Simulation summary

compound	space group	method	remark	result
LiPbUS4	Imma	r²SCAN	-	electron effective mass for density of states calculations 6.5 m_e; NC (300 K) 4.2e+20 cm⁻³; separation between the lowest conduction band and the next one of the same spin 0.00 eV; hole effective mass 1.1 m_e; valence-band density-of-states effective mass 3.6 m_e; effective density of states in the valence band at 300 K 1.7e+20 cm⁻³
rhombohedral Au1 Ni2 Rh1 Sc4	R-3m	r²SCAN	-	imaginary part of the interband dielectric function at 3 eV 8.5; imaginary part of the interband dielectric function at 5 eV 11
rhombohedral Al7 Au3 Tm1	R-3c	r²SCAN	-	imaginary part of the interband dielectric function at 0.5 eV 20; imaginary part of the interband dielectric function at 0.75 eV 20; imaginary part of the interband dielectric function at 1 eV 23; imaginary part of the interband dielectric function at 1.25 eV 30; imaginary part of the interband dielectric function at 1.5 eV 29; imaginary part of the interband dielectric function at 2 eV 33
Mg2In5Bi5	C2/m	r²SCAN+rVV10	-	bare plasma frequency ωpl 3.46 eV; r.m.s. Fermi speed 6.39 ×10⁵ m/s; product of resistivity and mean free path 28.7 ×10⁻¹⁶ Ω m²; min. plasma freq. 2.54 eV; plasma frequency along the direction where it is highest 4.01 eV; resistivity scaling figure of merit ρλ for the best axis 21.7 ×10⁻¹⁶ Ω m²
monoclinic Ba12 Pd5 Pt1	C2/m	r²SCAN+rVV10	metallic, and in good metals electrons carry most of the heat	bulk modulus divided by modulus of rigidity 2.37; longitudinal sound velocity 2.14 km/s; transverse sound velocity 1.11 km/s; average sound velocity 1.24 km/s; characteristic Debye temperature Θ 104 K; theoretical minimum κL 0.19 W/(m·K)
orthorhombic Ge2 Pd2 Pt1 Rh1	Pmc2_1	r²SCAN	-	formation energy -0.49 eV/atom
hexagonal Cd1 Cu1 Sm1	P-62m	r²SCAN	-	11 component of the elastic stiffness tensor in Voigt notation 107 GPa; 12 component of the elastic stiffness tensor in Voigt notation 51.2 GPa; 13 component of the elastic stiffness tensor in Voigt notation 65.2 GPa; 33 component of the elastic stiffness tensor in Voigt notation 92.1 GPa; 44 component of the elastic stiffness tensor in Voigt notation 39.2 GPa
monoclinic Cr1 Cu1 Te4	P2/m	r²SCAN+rVV10	-	abs(m_spin) on Cr (SOC) 3.08 Bohr magnetons